Simulation summary

Calculations on the reaction HCOOH* → HCO* + OH* on Ru(10-15) precovered with 0.6 cymene per nm² (1.69 nm² cell, cymene: p-cymene) with rev-vdW-DF2 (remark: this method missed its lab check on clean surfaces' barriers; the search may have missed a lower arrangement of the layer; the clean surface's value is doubtful; the clean surface's cell may differ in width) yield a transition-state destabilization relative to the clean surface, both energies referenced to the gas (positive = less stable) of 0.03 eV.